Simulation summary

the 8-formula-unit SrTiO3 perovskite supercell with 4 Ba substituted for Sr (one quasi-random cell, (110) film at -2% biaxial strain, space group Ama2, pseudocubic axes a ≤ b) was studied in r2SCAN+rVV10 (remark: not checked against measurements; for one orientation of the dopants; omits the quantum motion that keeps real SrTiO3 non-polar; includes local shifts around the defects), where its mean polar displacement of Ti along a equals 0.082 Å, its mean polar displacement of Ti along b equals 0.082 Å and its mean polar displacement of Ti along c equals 0.000 Å.

Within r2SCAN+rVV10, rutile-type TiO2 with 1 Sr and 2 Ta substituted on the Ti sublattice per 16-formula-unit cell (lowest in energy of the arrangements tried, relaxed to σij = 0, P1 space group, indexed on the ideal rutile cell with a ≤ b) (remark: not checked against measurements; the rutile cell can't hold a distortion that may lower it; undoped rutile TiO2 comes out much too soft; includes local shifts around the defects) is found to have a mean polar displacement of Ti along a of 0.048 Å, a mean polar displacement of Ti along b of 0.023 Å and a mean polar displacement of Ti along c of 0.051 Å.

Al-substituted perovskite BaTiO3 (1 Al_Ti + 1 H_i per 8 f.u.) (most favorable arrangement found, cell and ions relaxed, space group P1, referred to pseudo-cubic axes a ≤ b ≤ c) was studied in GGA-PBEsol (remark: not checked against measurements; includes local shifts around the defects), where its mean polar displacement of Ti along a equals 0.008 Å, its mean polar displacement of Ti along b equals 0.095 Å and its mean polar displacement of Ti along c equals 0.137 Å.

Within GGA-PBEsol, perovskite BaTiO3 with 1 Bi for Ba and 1 K for Ba in 8 formula units (lowest arrangement found, stress-free, space group Cm, pseudocubic axes a ≤ b ≤ c) (remark: not checked against measurements; functionals give different space groups; includes local shifts around the defects) is found to have a mean polar displacement of Ti along a of 0.007 Å, a mean polar displacement of Ti along b of 0.007 Å and a mean polar displacement of Ti along c of 0.219 Å.

Ruddlesden-Popper Sr5Ti4O13 with 1 La for Sr and 1 Na for Sr in 2 formula units (lowest arrangement found, stress-free, space group P1, the ideal Ruddlesden-Popper cell's axes a ≤ b) was studied in r2SCAN+rVV10 (remark: not checked against measurements; functionals disagree on whether it's polar; includes local shifts around the defects), where its mean polar displacement of Ti along a equals 0.000 Å, its mean polar displacement of Ti along b equals 0.000 Å and its mean polar displacement of Ti along c equals 0.049 Å.

rutile-type TiO2 with 1 Be and 1 W substituted on the Ti sublattice per 16-formula-unit cell (lowest in energy of the arrangements tried, relaxed to σij = 0, P1 space group, indexed on the ideal rutile cell with a ≤ b) was studied in r2SCAN+rVV10 (remark: not checked against measurements; the rutile cell is partly reconstructed; the rutile cell can't hold a distortion that may lower it; undoped rutile TiO2 comes out much too soft; includes local shifts around the defects), where its mean polar displacement of Ti along a equals 0.016 Å, its mean polar displacement of Ti along b equals 0.019 Å and its mean polar displacement of Ti along c equals 0.004 Å.

Within GGA-PBEsol, perovskite SrTiO3 with 1 Sr replaced by Bi and 1 Ti by Sc in a supercell of 8 formula units (one quasi-random cell, stress-free, space group R3, pseudocubic axes a ≤ b ≤ c) (remark: not checked against measurements; omits the quantum motion that keeps real SrTiO3 non-polar; includes local shifts around the defects) is found to have a mean polar displacement of Ti along a of 0.086 Å, a mean polar displacement of Ti along b of 0.086 Å and a mean polar displacement of Ti along c of 0.086 Å.

perovskite CaTiO3 with 1 In_Ti and 1 Ta_Ti substitutions in 8 formula units (most favorable arrangement found, cell and ions relaxed, space group P1, referred to pseudo-cubic axes a ≤ b ≤ c) was studied in DFT-LDA (remark: not checked against measurements; includes local shifts around the defects), where its mean polar displacement of Ti along a equals 0.010 Å, its mean polar displacement of Ti along b equals 0.019 Å and its mean polar displacement of Ti along c equals 0.051 Å.

a (110) superlattice composed of the perovskites BaTiO3 and BaZrO3 (2 and 2 cation planes in turn, stress-free, space group Pma2, pseudocubic axes a ≤ b) was studied in GGA-PBEsol (remark: not checked against measurements), where its mean polar displacement of Ti along a equals 0.000 Å, its mean polar displacement of Ti along b equals 0.000 Å and its mean polar displacement of Ti along c equals 0.193 Å.

Within DFT-LDA, the anatase polymorph of TiO2 doped substitutionally with 1 Sc (for Ti) and interstitially with 1 Li per 16 formula units (minimum-energy arrangement among those tried, cell and ions relaxed to zero stress, Pmm2, a ≤ b along the undistorted anatase axes) (remark: not checked against measurements; includes local shifts around the defects) is found to have a mean polar displacement of Ti along a of 0.000 Å, a mean polar displacement of Ti along b of 0.000 Å and a mean polar displacement of Ti along c of 0.002 Å.

Within DFT-LDA, anatase TiO2 with 1 Mg for Ti and 1 W for Ti in 16 formula units (lowest arrangement found, stress-free, space group Pmm2, the ideal anatase cell's axes a ≤ b) (remark: not checked against measurements; includes local shifts around the defects) is found to have a mean polar displacement of Ti along a of 0.000 Å, a mean polar displacement of Ti along b of 0.000 Å, a mean polar displacement of Ti along c of 0.008 Å and an ionic polarization from formal charges of 1.9 μC/cm².

Within r2SCAN+rVV10, rutile-type TiO2 with 2 Ga and 1 Mo substituted on the Ti sublattice per 16-formula-unit cell (lowest-energy configuration in the search, zero-stress geometry, symmetry Cm, a ≤ b along the parent rutile axes) (remark: not checked against measurements; functionals disagree on whether it's polar; undoped rutile TiO2 comes out much too soft; includes local shifts around the defects) is found to have a mean polar displacement of Ti along a of 0.008 Å, a mean polar displacement of Ti along b of 0.008 Å and a mean polar displacement of Ti along c of 0.015 Å.